DFT results

Task: estimate the HSE06 result for a Zn atom (bonded to 3 O at 1.91 to 1.99 Å; 2.9 Å into the amorphous InGaZnO4 from the interface) in a stack of amorphous HfO2 on amorphous InGaZnO4 (remark: one small model of the interface).
Answer: intrinsic-atomic-orbital (IAO) charge of Zn (ground state) 1.48 e

Task: estimate the HSE06 result for a Zn atom (bonded to 5 O at 1.95 to 2.22 Å; 2.0 Å into the amorphous In3GaZn2O8 from the interface) in a stack of all-amorphous Al₂O₃-on-In₃GaZn₂O₈ stack (remark: one small model of the interface).
Answer: intrinsic-atomic-orbital (IAO) charge of Zn (ground state) 1.52 e

Q: What does HSE06 give for a Zn atom (bonded to 3 O at 1.88 to 2.00 Å; 3.6 Å into the amorphous InGa3Zn2O8 from the interface) in a stack of all-amorphous HfO₂-on-InGa₃Zn₂O₈ stack (remark: one small model of the interface)?
A: The intrinsic-atomic-orbital (IAO) charge of Zn (ground state) is 1.50 e.

Task: estimate the HSE06 result for a Zn atom (bonded to 5 O at 1.90 to 2.12 Å; 3.6 Å into the amorphous InGa3Zn2O8 from the interface) in a stack of all-amorphous Al₂O₃-on-InGa₃Zn₂O₈ stack (remark: one small model of the interface).
Answer: intrinsic-atomic-orbital (IAO) charge of Zn (ground state) 1.52 e

Task: estimate the HSE06 result for a Zn atom (bonded to 3 O at 1.90 to 1.92 Å; 2.4 Å into the amorphous In3GaZn2O8 from the interface) in a stack of all-amorphous HfO₂-on-In₃GaZn₂O₈ stack (remark: one small model of the interface).
Answer: intrinsic-atomic-orbital (IAO) charge of Zn (ground state) 1.46 e

Task: estimate the HSE06 result for a Zn atom (bonded to 4 O at 1.96 to 2.09 Å; 6.6 Å into the amorphous InGaZn4O7 from the interface) in a stack of amorphous Al2O3 on amorphous InGaZn4O7 (remark: one small model of the interface).
Answer: intrinsic-atomic-orbital (IAO) charge of Zn (ground state) 1.46 e

Q: What does HSE06 give for a Zn atom (bonded to 4 O at 1.93 to 2.09 Å; 2.1 Å from the defect's centre; 6.8 Å into the amorphous InGaZnO4 from the interface) at an O vacancy (charge +2; 6.4 Å into the amorphous InGaZnO4 from the interface) in a stack of all-amorphous Al₂O₃-on-InGaZnO₄ stack (remark: one small model of the interface; includes a wider rearrangement of the stack; atoms move off their sites; the defect has rebonded away from its first site)?
A: The intrinsic-atomic-orbital (IAO) charge of Zn (ground state) is 1.51 e.

Q: What does HSE06 give for a Zn atom (bonded to 4 O at 1.91 to 2.10 Å; 2.7 Å from the defect's centre; 0.4 Å into the amorphous InGaZnO4 from the interface) at an O vacancy with added 2 H (charge +4; 0.8 Å into the amorphous SiO2 from the interface) in a stack of all-amorphous SiO₂-on-InGaZnO₄ stack (remark: one small model of the interface; includes a wider rearrangement of the stack; the passivant doesn't stay bonded at the defect)?
A: The intrinsic-atomic-orbital (IAO) charge of Zn (ground state) is 1.55 e.

Q: What does HSE06 give for a Zn atom (bonded to 4 O at 1.97 to 2.01 Å; 0.3 Å into the amorphous HfO2 from the interface) in a stack of all-amorphous HfO₂-on-InGaZn₄O₇ stack (remark: one small model of the interface)?
A: The intrinsic-atomic-orbital (IAO) charge of Zn (ground state) is 1.48 e.